{"compound": "w-boron nitride", "system": "In on the B site, 1 of 36 replaced", "method": "evGW0@r2SCAN", "computed widest gap in the density of states around E_F [eV]": 6.551, "computed energy gap between occupied and unoccupied states [eV]": 6.551, "experiment": "undoped BN (phase not stated): band gap = 5.8 eV (298 K)"}
{"compound": "Sn2Si9C", "space_group": "P3m1", "system": "neutral Si vacancy (site 1 of 9), 36-atom simulation cell", "method": "OFR2", "remark": "doubtful: a label or description may not fit the structure that was computed", "DOS within ~0.4 eV of E_F [states/eV per atom]": 0.159}
{"compound": "SnSiO4", "space_group": "Pmmm", "method": "DFT (r2SCAN)", "density [g/cc]": 5.788, "mean nearest-neighbour (NN) spacing [Å]": 1.874, "cell parameter a [Å]": 2.947, "lattice parameter b [Å]": 6.347, "lattice constant c [Å]": 6.466, "average nearest-neighbor distance around Sn (CN = 6) [Å]": 1.998}
{"compound": "W2NbS3Te3", "space_group": "Cm", "system": "neutral S vacancy (site 2 of 3), supercell size: 27 atoms, reference: pure elements", "method": "DFT (r2SCAN)", "remark": "doubtful: it includes the strain energy of another functional's geometry", "defect formation enthalpy ΔH_f [eV]": 3.09}